Calculations on a neutral C vacancy in TiNbCSn in P-6m2 (32-atom cell, from the pure elements) with r²SCAN (remark: doubtful) yield a defect formation energy of 2.87 eV.